Simulation summary

We ran r2SCAN meta-GGA on WMoGe4 [P4/mmm] and found that its energy of formation is 0.01 eV/atom.
We ran r2SCAN meta-GGA on La8P4S3 [C2/m] and found that its energy of formation is -1.98 eV/atom.
When LiLuTe2 [R-3m] is calculated with DFT (PBEsol), the energy of formation is -1.24 eV/atom.
We ran MS1 on Sc5Al3N8 [P4mm] (remark: doubtful: it includes the strain energy of another functional's geometry) and found that its energy of formation is -1.63 eV/atom.
We ran DFT (PBEsol) on CsPo [P63/mmc] and found that its energy of formation is -0.74 eV/atom.
We ran WC on TiNb2Zn6 [P6/mmm] (remark: doubtful: it includes the strain energy of another functional's geometry) and found that its energy of formation is -0.07 eV/atom.
When CaSc4Pd5 [P4/mmm] is calculated with DFT (PBEsol), the energy of formation is -0.86 eV/atom.
When Mn4CoCu7Al4 [P-43m] is calculated with MACE-MPA-0 (machine-learned potential), the energy of formation is -0.17 eV/atom.
We ran MACE-MPA-0 (machine-learned potential) on benitoite-type BaSi4O9 and found that its energy of formation is -3.01 eV/atom.
When NbTi2Te6 [C2/m] is calculated with SevenNet-0 (machine-learned potential) (remark: doubtful: it includes the strain energy of another functional's geometry), the energy of formation is -0.65 eV/atom.
We ran SG4 on TaNb2WMo4 [P2/m] and found that its energy of formation is -0.09 eV/atom.
When CoNi2Cu3Al6 [Cmmm] is calculated with HSE06 hybrid DFT (remark: doubtful), the energy of formation is -0.46 eV/atom.
We ran r2SCAN+SOC on Ti5Zn2Ga5 [C2/m] (remark: doubtful: it includes the strain energy of another functional's geometry) and found that its energy of formation is -0.42 eV/atom.
We ran DFT (PBEsol) on HfTi2SiO8 [Imm2] and found that its energy of formation is -3.05 eV/atom.
When Mg4Se2IBr3 [Cm] is calculated with rVV10, the energy of formation is -1.50 eV/atom.
We ran DFT (PBEsol) on HfZr2Fe2Co7 [C2] and found that its energy of formation is -0.28 eV/atom.